First-principles data

At the r2SCAN meta-GGA level, a trigonal GaIr2Ba3(11-20) slab (space group P-31m) shows a WF of 1.78 eV.
At the DFT (PBE) level, an orthorhombic PtTa(010) slab (space group Cmcm) shows a WF of 5.14 eV.
At the r2SCAN meta-GGA level, a monoclinic Pt2AcSi2(010) slab (space group C2/m) shows a WF of 3.88 eV.
At the DFT (PBE) level, a hexagonal AuYGe(10-10) slab (space group P63mc) shows a WF of 2.56 eV.
At the DFT (PBE) level, the (111) surface of LuPt (space group Cmcm) shows a WF of 3.67 eV.
At the r2SCAN meta-GGA level, a cubic Os2ZrSc(311) slab (space group Fm-3m) shows a WF of 3.44 eV.
At the r2SCAN meta-GGA level, a tetragonal Tc2ThSi2(001) slab (space group I4/mmm) shows a WF of 2.78 eV.
According to r²SCAN+rVV10, a cubic AuPtLa2(211) slab (space group Fm-3m) has a WF of 2.95 eV.